When a neutral Au_{Pd} center (site 4 of 5) in Pd14AuBi in P4/mmm (relative to the pure elements, supercell of 32 atoms) is calculated with r²SCAN, the formation enthalpy is -0.3 eV. When a Cd_{Ag} center (site 13 of 17) in Ag17Cu3 in P1 (sublattice concentration 1/34) is calculated with PBEsol, the density of states N(E) averaged over approximately EF ± 0.4 eV is 0.254 states/eV per atom. When SrY2F8 in C2 is calculated with PBEsol, the lowest q = 0 optical phonon frequency ν_opt (minus sign if imaginary) is 80.29 cm^-1. We ran PBEsol on a neutral Fe_{Co} center in Fe4CoAl2 in R-3m (28-atom host supercell) (remark: doubtful) and found that its average outward displacement of the defect's nearest neighbors is 0.009 Å and its maximum host-atom displacement Δr_max is 0.012 Å. When TaCu2Al in P4mm is calculated with SevenNet-l3i5 (machine-learned potential), the GH is 36.82 GPa, the Young's modulus (Voigt–Reuss–Hill average) is 102.0 GPa, the second-order elastic constant C11 is 174.4 GPa, the second-order elastic constant C12 is 140.9 GPa, the second-order elastic constant C13 is 137.8 GPa and the second-order elastic constant C33 is 154.9 GPa. When the (11-20) facet of TiIr2RhAl4 in R-3m (d_slab = 6.4 Å) is calculated with HSE06 (remark: not the ground state), the magnetic moment per atom is 0.1 μB/atom. When a Sc_{U} center in cubic Laves phase UAl2 (sublattice concentration 1/8) is calculated with HSE06 (remark: doubtful: it includes the strain energy of another functional's geometry), the substitution energy E_sub is -1.3 eV. When BeCu2Br4 in I-42m is calculated with evGW@r²SCAN, the calculated largest energy gap near the Fermi level is 4.131 eV and the calculated energy of the lowest unoccupied state relative to the highest occupied state is 4.131 eV. We ran PBEsol on a neutral Ga-on-Sb antisite (site 2 of 6) in InGa7Sb8 in Pmm2 (32-atom cell, from the pure elements) and found that its formation enthalpy is 1.0 eV. When the (1 1 0) facet of Ti2RuNiSb2 in I-42d (d_slab = 8.5 Å) is calculated with SevenNet-l3i5 (machine-learned potential), the surface energy is 1.2 J/m^2. We ran r²SCAN on the (0 1 0) facet of lapieite (CuNiSbS3) (d_slab = 3.7 Å) and found that its mean NN distance is 2.204 Å, its slab thickness d between the centres of the outermost atoms is 3.007 Å and its minimum interatomic distance is 2.061 Å. When the (1 0 1) facet of BaNiAuP in P4/nmm (d_slab = 3.7 Å) is calculated with HSE06, the calculated electronic band gap is 0.7 eV.